Calculated properties

According to GGA-PBEsol, neutral antisite Ga on the Hf sublattice in Hf<sub>3</sub>Co<sub>2</sub>Ga<sub>4</sub> (P3, No. 143) (27-atom cell) has an electronic DOS in a window of about ±0.4 eV centered on the Fermi energy of 0.513 states/eV per atom.
At the optB88-vdW level, a Cu atom occupying a Mg lattice site in Mg<sub>2</sub>VO<sub>4</sub> (Fd-3m, No. 227) (1 in 8) shows an electronic DOS in a window of about ±0.4 eV centered on the Fermi energy of 0.343 states/eV per atom, a spin polarization P close to the Fermi level of 97.52 %, a net spin magnetic moment per cell of 3 Bohr magnetons and a maximum spin magnetic moment on a single atom of 0.866 Bohr magnetons.
At the HSE12s level, a Sn atom occupying a Ga lattice site in Ti<sub>2</sub>GaC MAX phase (P6<sub>3</sub>/mmc, No. 194) (1 in 8) shows an electronic DOS in a window of about ±0.4 eV centered on the Fermi energy of 0.258 states/eV per atom.
At the r²SCAN level, a Cu atom occupying a Ru lattice site in SrRu<sub>2</sub>P<sub>2</sub> (I4/mmm, No. 139) (1 in 10) shows an electronic DOS in a window of about ±0.4 eV centered on the Fermi energy of 0.346 states/eV per atom.
According to HSE, a Li atom occupying a Zn lattice site in ScZr<sub>2</sub>Rh<sub>4</sub>Zn (R-3m, No. 166) (1 in 4) has an electronic DOS in a window of about ±0.4 eV centered on the Fermi energy of 0.386 states/eV per atom.
At the r²SCAN level, a Li atom occupying a Zn lattice site in B2 YZn (Pm-3m, No. 221) (1 in 16) shows an electronic DOS in a window of about ±0.4 eV centered on the Fermi energy of 0.801 states/eV per atom.
At the GGA-PBEsol level, B2 IrAl (Pm-3m, No. 221) shows an electronic DOS in a window of about ±0.4 eV centered on the Fermi energy of 0.362 states/eV per atom.
According to r2SCAN-L, a neutral Sb vacancy defect (site 2 of 3) in Cu<sub>11</sub>Sb<sub>3</sub> (Pm, No. 6) (28-atom cell) has an electronic DOS in a window of about ±0.4 eV centered on the Fermi energy of 0.308 states/eV per atom.
According to HSE, EuIrAl<sub>4</sub>Si<sub>2</sub> (P4/mmm, No. 123) has an electronic DOS in a window of about ±0.4 eV centered on the Fermi energy of 0.204 states/eV per atom, a spin polarization P close to the Fermi level of 6.41 % and a maximum spin magnetic moment on a single atom of 6.923 Bohr magnetons.
According to GGA-PBEsol, Sr<sub>2</sub>Pd<sub>4</sub>ZnP<sub>3</sub> (P-4m2, No. 115) has an electronic DOS in a window of about ±0.4 eV centered on the Fermi energy of 0.468 states/eV per atom.
According to r²SCAN, a Ga atom occupying a B lattice site (7-fold site) in NiB<sub>4</sub> (R-3m, No. 166) (1 in 52) has an electronic DOS in a window of about ±0.4 eV centered on the Fermi energy of 0.158 states/eV per atom.
According to GGA-PBEsol, a Sn atom occupying an Al lattice site (site 2 of 5) in Ti<sub>2</sub>NbAl<sub>9</sub> (C2/m, No. 12) (1 in 27) has an electronic DOS in a window of about ±0.4 eV centered on the Fermi energy of 0.338 states/eV per atom.
According to HSE, Sr<sub>2</sub>RuCuZn<sub>6</sub> (C2/m, No. 12) has an electronic DOS in a window of about ±0.4 eV centered on the Fermi energy of 0.358 states/eV per atom.
At the r2SCAN+rVV10 level, a Cr atom occupying a Nb lattice site in Cr3Si-type Nb<sub>3</sub>Pt (1 in 24) shows an electronic DOS in a window of about ±0.4 eV centered on the Fermi energy of 0.979 states/eV per atom, a spin polarization P close to the Fermi level of 3.53 %, a net spin magnetic moment per cell of 3.204 Bohr magnetons and a maximum spin magnetic moment on a single atom of 2.857 Bohr magnetons.
According to TM, MgSc2Hf (R-3m) has an electronic DOS in a window of about ±0.4 eV centered on the Fermi energy of 1.208 states/eV per atom.
According to HSE, Y<sub>5</sub>TeSe<sub>5</sub> (C2/m, No. 12) has an electronic DOS in a window of about ±0.4 eV centered on the Fermi energy of 0.301 states/eV per atom.
According to MS0, a neutral Pd vacancy defect (5-fold site) in La<sub>2</sub>Pd<sub>3</sub>AuAs<sub>4</sub> (P-4m2, No. 115) (30-atom cell) has an electronic DOS in a window of about ±0.4 eV centered on the Fermi energy of 0.379 states/eV per atom.
At the r²SCAN level, a Te atom occupying a S lattice site (site 2 of 4) in a sheet of TaMo<sub>3</sub>S<sub>4</sub>Se<sub>4</sub> (1 in 12) shows an electronic DOS in a window of about ±0.4 eV centered on the Fermi energy of 0.325 states/eV per atom.
At the SG4 level, Cr<sub>3</sub>Ge (Pm-3n, No. 223) shows an electronic DOS in a window of about ±0.4 eV centered on the Fermi energy of 0.764 states/eV per atom.
According to HSE, HfCo<sub>2</sub>NiSi<sub>5</sub> (P3m1, No. 156) has an electronic DOS in a window of about ±0.4 eV centered on the Fermi energy of 0.268 states/eV per atom.
According to DFT-LDA, Bi substituting for Sb (9-fold site) in Ti2SiSb3 (P-4m2) (1 in 12) has an electronic DOS in a window of about ±0.4 eV centered on the Fermi energy of 0.415 states/eV per atom.
According to GGA-PBEsol, a neutral Rh vacancy defect (11-fold site) in Rh<sub>3</sub>Al<sub>4</sub> (R-3m, No. 166) (28-atom cell) has an electronic DOS in a window of about ±0.4 eV centered on the Fermi energy of 0.381 states/eV per atom.
At the r2SCAN+D3(BJ) level, a neutral Sr vacancy defect in Sr<sub>2</sub>TiOsO<sub>6</sub> (Fm-3m, No. 225) (40-atom cell) shows an electronic DOS in a window of about ±0.4 eV centered on the Fermi energy of 0.481 states/eV per atom.
According to vdW-DF3-opt1, a neutral Sr interstitial in SrMgIrO<sub>6</sub> (P312, No. 149) (27-atom cell) has an electronic DOS in a window of about ±0.4 eV centered on the Fermi energy of 0.632 states/eV per atom.
At the r2SCAN+D3(BJ)-ATM level, neutral O at an interstitial site in Mg<sub>2</sub>Ru<sub>2</sub>P (C2/m, No. 12) (30-atom cell) shows an electronic DOS in a window of about ±0.4 eV centered on the Fermi energy of 0.376 states/eV per atom.
At the GGA-PBEsol level, a Mn atom occupying a Ta lattice site in TaSi<sub>2</sub> (P3<sub>2</sub>12, No. 153) (1 in 9) shows an electronic DOS in a window of about ±0.4 eV centered on the Fermi energy of 0.318 states/eV per atom.
According to r²SCAN, an I atom occupying a Te lattice site (site 2 of 2) in Nb<sub>2</sub>Te (C2/m, No. 12) (1 in 12) has an electronic DOS in a window of about ±0.4 eV centered on the Fermi energy of 0.586 states/eV per atom.
At the r²SCAN level, a Li atom occupying an Ag lattice site in NbPd<sub>9</sub>Ag<sub>2</sub> (P4/mmm, No. 123) (1 in 4) shows an electronic DOS in a window of about ±0.4 eV centered on the Fermi energy of 0.755 states/eV per atom.
According to r²SCAN, a Mn atom occupying a Ni lattice site in Pt<sub>2</sub>NiZn (P4/mmm, No. 123) (1 in 8) has an electronic DOS in a window of about ±0.4 eV centered on the Fermi energy of 0.625 states/eV per atom, a spin polarization P close to the Fermi level of -34.70 % and a maximum spin magnetic moment on a single atom of 3.980 Bohr magnetons.
According to GGA-PBEsol, Sb substituting for Sn (site 4 of 4) in Au2InSn3 (P-6m2) (1 in 18) has an electronic DOS in a window of about ±0.4 eV centered on the Fermi energy of 0.438 states/eV per atom.
At the HSE level, an O atom occupying a N lattice site in Hf<sub>2</sub>CN (I4<sub>1</sub>/amd, No. 141) (1 in 8) shows an electronic DOS in a window of about ±0.4 eV centered on the Fermi energy of 0.186 states/eV per atom.
According to HSE, ScWCr<sub>4</sub> (F-43m, No. 216) has an electronic DOS in a window of about ±0.4 eV centered on the Fermi energy of 0.407 states/eV per atom.